DFT results

r²SCAN on r²SCAN+rVV10 geometries gives a surface Zn atom (bonded to H and 2 O; 0.3 Å above the adsorbate-free surface's top heavy atom) beside reacted SiH4 (split into SiH3 (on O) and H (on Zn)) on clean wurtzite ZnO(10-10) (coverage = 0.75/nm2) (remark: other products may be lower) a Bader charge of Zn (ground state) of 1.03 e and a Bader charge of Zn (with the core hole, counting its charge) of 1.63 e.